r2SCAN, for one domain at 0 K run on MoNbCsO6 (P41) finished: size of the longitudinal piezoelectric coefficient d along c = 30.2 pC/N
PBEsol, for one domain at 0 K run on SnCuNd3S7 (P63) finished: size of the longitudinal piezoelectric coefficient d along c = 36.3 pC/N
r2SCAN, for one domain at 0 K run on Al3Ga3Ca4O13 (P-43n) finished: size of the longitudinal piezoelectric coefficient d along c = 0.0 pC/N
r2SCAN+rVV10, for one domain at 0 K run on Na2LiPS4 (I-42m) finished: size of the longitudinal piezoelectric coefficient d along c = 0.0 pC/N
r2SCAN, for one domain at 0 K run on Bi2LaKO6 (R3) finished: size of the longitudinal piezoelectric coefficient d along c = 28.8 pC/N
r2SCAN, for one domain at 0 K run on Li4CsCl5 (Amm2) finished: size of the longitudinal piezoelectric coefficient d along c = 33.2 pC/N
r2SCAN, for one domain at 0 K run on Li2GeI4 (Fmm2) finished: size of the longitudinal piezoelectric coefficient d along c = 12.7 pC/N
r2SCAN, for one domain at 0 K run on SnSrLi2S4 (I-42m) finished: size of the longitudinal piezoelectric coefficient d along c = 0.0 pC/N
a symmetry test for piezoelectricity run on LiNaS (P63/mmc) finished: size of the longitudinal piezoelectric coefficient d along c = 0.0 pC/N, largest coupling of a longitudinal thickness vibration = 0.0 %, largest longitudinal piezoelectric strain coefficient = 0.0 pC/N, largest longitudinal piezoelectric stress coefficient = 0.00 C/m², largest transverse coefficient e31,f of a clamped film = 0.00 C/m², largest longitudinal piezoelectric voltage coefficient = 0 mV m/N
r2SCAN, for one domain at 0 K run on Mg2SeS (P-4m2) finished: size of the longitudinal piezoelectric coefficient d along c = 0.0 pC/N
r2SCAN, for one domain at 0 K run on Au2O3 (auric oxide) (Fdd2) finished: size of the longitudinal piezoelectric coefficient d along c = 1.7 pC/N
a symmetry test for piezoelectricity run on K3InF6 (R-3) finished: size of the longitudinal piezoelectric coefficient d along c = 0.0 pC/N, largest coupling k² of a plate's longitudinal thickness vibration = 0.0 %, largest longitudinal piezoelectric strain coefficient d = 0.0 pC/N, largest longitudinal piezoelectric stress coefficient e = 0.00 C/m², largest longitudinal piezoelectric voltage coefficient g = 0 mV m/N, hydrostatic piezoelectric coefficient = 0.0 pC/N
r2SCAN, for one domain at 0 K run on Na2HgSnS4 (I-42m) finished: size of the longitudinal piezoelectric coefficient d along c = 0.0 pC/N
PBEsol, for one domain at 0 K run on ScCuSe2 (P3m1) finished: size of the longitudinal piezoelectric coefficient d along c = 1.3 pC/N
r2SCAN, for one domain at 0 K run on wurtzite lithium fluoride finished: size of the longitudinal piezoelectric coefficient d along c = 31.2 pC/N
r2SCAN+rVV10, for one domain at 0 K run on NaNbO3 (R3c) finished: size of the longitudinal piezoelectric coefficient d along c = 15.3 pC/N
PBEsol, for one domain at 0 K run on Li2HgCl4 (I-42m) finished: size of the longitudinal piezoelectric coefficient d along c = 0.0 pC/N
PBEsol, for one domain at 0 K run on MgLi2Cl4 (Pmn21) finished: size of the longitudinal piezoelectric coefficient d along c = 30.0 pC/N
r2SCAN, for one domain at 0 K run on Li2Ti2O5 (Ccc2) finished: size of the longitudinal piezoelectric coefficient d along c = 6.2 pC/N
a symmetry test for piezoelectricity run on RbH (rubidium hydride) (P63/mmc) finished: size of the longitudinal piezoelectric coefficient d along c = 0.0 pC/N, largest coupling of a longitudinal thickness vibration = 0.0 %, largest longitudinal piezoelectric strain coefficient = 0.0 pC/N, largest longitudinal piezoelectric stress coefficient = 0.00 C/m², largest transverse coefficient e31,f of a clamped film = 0.00 C/m², largest longitudinal piezoelectric voltage coefficient = 0 mV m/N
r2SCAN, for one domain at 0 K run on Ba3Sr2CaO6 (Pmm2) finished: size of the longitudinal piezoelectric coefficient d along c = 9.8 pC/N
r2SCAN, for one domain at 0 K run on BaLi5F7 (P31c) finished: size of the longitudinal piezoelectric coefficient d along c = 14.6 pC/N
r2SCAN, for one domain at 0 K run on ZrTiO4 (Cmm2) finished: size of the longitudinal piezoelectric coefficient d along c = 11.0 pC/N
r2SCAN, for one domain at 0 K run on SeO2 (selenium dioxide) (Ama2) finished: size of the longitudinal piezoelectric coefficient d along c = 44.2 pC/N
r2SCAN, for one domain at 0 K run on La3CuSnS7 (P63) finished: size of the longitudinal piezoelectric coefficient d along c = 66.0 pC/N
PBEsol, for one domain at 0 K run on NaSbF6 (P312) finished: size of the longitudinal piezoelectric coefficient d along c = 0.0 pC/N
a symmetry test for piezoelectricity run on NaSnCl3 (Pnma) finished: size of the longitudinal piezoelectric coefficient d along c = 0.0 pC/N, largest coupling of a longitudinal thickness vibration = 0.0 %, largest longitudinal piezoelectric strain coefficient = 0.0 pC/N, largest longitudinal piezoelectric stress coefficient = 0.00 C/m², largest transverse coefficient e31,f of a clamped film = 0.00 C/m², largest longitudinal piezoelectric voltage coefficient = 0 mV m/N
r2SCAN, for one domain at 0 K run on LiI (lithium iodide) (P63mc) finished: size of the longitudinal piezoelectric coefficient d along c = 12.4 pC/N
r2SCAN, for one domain at 0 K run on NbTaBaO6 (Pmc21) finished: size of the longitudinal piezoelectric coefficient d along c = 3.0 pC/N
r2SCAN, for one domain at 0 K run on MoO3 (R3c) finished: size of the longitudinal piezoelectric coefficient d along c = 7.5 pC/N
r2SCAN, for one domain at 0 K run on ScO(OH) (Pmn21) finished: size of the longitudinal piezoelectric coefficient d along c = 4.8 pC/N
r2SCAN, for one domain at 0 K run on ZnSO4 (zinc sulphate) (I-4) finished: size of the longitudinal piezoelectric coefficient d along c = 0.0 pC/N